DFT results

- gas-phase reaction of MoOF4 with (CH3)2NNH2 giving MoO(CH3N(CH3)NH)F3 and HF: ωB97X-D3(BJ) Mo-F distance (reacting bond in the first reactant) 1.84 Å, Mo-F Mayer bond order (reacting bond in the first reactant) 0.90, Hirshfeld charge on the Mo in the first reactant 1.13 e, H-N distance (reacting bond in the second reactant) 1.01 Å, H-N Mayer bond order (reacting bond in the second reactant) 0.99
- the gas-phase ligand exchange MoF5 + SiH2I2 → MoF4I + SiH2FI: ωB97X-D3(BJ) Mo-F distance (reacting bond in the first reactant) 1.81 Å, Mo-F Mayer bond order (reacting bond in the first reactant) 0.96, Hirshfeld charge on the Mo in the first reactant 1.08 e, Si-I distance (reacting bond in the second reactant) 2.41 Å, Si-I Mayer bond order (reacting bond in the second reactant) 1.18, Hirshfeld charge on the Si in the second reactant 0.24 e